Computed values

We ran r2SCAN on the (11-20) facet of trigonal GaRaAs (P3m1, no. 156) (13.1 Å thick layer) and found that its ionization energy is 2.94 eV. We ran HSE06 on the (0 0 1) facet of tetragonal Ba2GeO4 (barium orthogermanate) (I4/mmm, no. 139) (19.4 Å thick layer) and found that its ionization energy is 3.83 eV. When the (010) surface of CsZnAs (C2/m) (6.3 Å film) is calculated with LDA+U, the ionization energy is 3.81 eV. We ran LDA on the (11-20) facet of trigonal ordered Mg0.25Cd0.75Se0.25Te0.75 (P3m1, no. 156) (4.5 Å thick layer) and found that its ionization energy is 5.89 eV. We ran LDA on the (0 0 1) facet of cubic SrPo (strontium polonide) (Fm-3m, no. 225) (16.9 Å thick layer) and found that its ionization energy is 4.89 eV. When the (0 1 0) facet of monoclinic Tl2Li3Br5 (C2/m, no. 12) (8.3 Å thick layer) is calculated with HISS, the ionization energy is 7.24 eV. When the (100) surface of GaB4As5 (Imm2) (3.5 Å film) is calculated with PBEsol, the ionization energy is 5.46 eV. We ran HSE06 on Pb at the Sn position in a sheet of SnHf2Se6 (1 in every 4 substituted) and found that its ionization energy is 6.41 eV. When an atomically thin sheet of tetragonal CrCu2Se4 (I-42m, no. 121) (layer count 2) is calculated with HLE17, the ionization energy is 6.53 eV. We ran r2SCAN on the (1 0 0) facet of orthorhombic ordered Cd0.2Zn0.8S (Imm2, no. 44) (7.7 Å thick layer) and found that its ionization energy is 6.32 eV. When the (1 0 0) facet of tetragonal ordered ZnS0.8Te0.2 (I-4, no. 82) (4.3 Å thick layer) is calculated with r2SCAN, the ionization energy is 5.99 eV. When an atomically thin sheet of trigonal CrSeBr (chromium selenide bromide) (P3m1, no. 156) (layer number N = 1) is calculated with r2SCAN+rVV10 (remark: doubtful), the ionization energy is 5.89 eV. When the (1 1 0) facet of triclinic SnPdAg2F8 (P-1, no. 2) (3.7 Å thick layer) is calculated with HSE06, the ionization energy is 7.84 eV. We ran PBEsol+D3(BJ) on the (0 0 1) facet of orthorhombic MgB2C2 (Pnnm, no. 58) (8.3 Å thick layer) and found that its ionization energy is 5.12 eV. We ran r2SCAN on the (11-20) facet of trigonal Al2InP2Sb (P3m1, no. 156) (6.1 Å thick layer) and found that its ionization energy is 5.18 eV. We ran HSE06 on the (11-20) facet of trigonal VMnInF6 (P312, no. 149) (8.2 Å thick layer) and found that its ionization energy is 6.41 eV. We ran MGGAC on the (11-20) facet of rhombohedral ScCsS2 (R3m, no. 160) (13.4 Å thick layer) and found that its ionization energy is 4.07 eV. We ran r2SCAN on a (001) film of Pb3S2Br2 (about 8 Å thick (on the ordered crystal's own axes), with I for the outermost Br) and found that its ionization energy is 5.61 eV. We ran r2SCAN+D3(BJ) on a sheet of AlPSiS (P3m1) (3 layers) (remark: doubtful) and found that its ionization energy is 6.41 eV. When the (1 0 0) facet of tetragonal GaSrN (P4/nmm, no. 129) (3.8 Å thick layer) is calculated with HSEsol (remark: doubtful: this k-mesh is coarse for a metal), the ionization energy is 2.75 eV. When the (110) surface of Ca2Hf3O8 (C2/m) (10.9 Å film) is calculated with N12, the ionization energy is 5.76 eV. When neutral Mg on the P site in a sheet of MgCaP2Se6 (supercell of 30 atoms) is calculated with HSE06 (remark: doubtful), the ionization energy is 6.18 eV. When a (100) film of Mg2TaN3 (about 10 Å thick ({11-20} on the underlying hexagonal axes)) is calculated with vdW-DF, the ionization energy is 4.64 eV. We ran PBEsol on the (1 0 0) facet of tetragonal AuCuCs2Cl6 (I4/mmm, no. 139) (10.7 Å thick layer) and found that its ionization energy is 5.82 eV.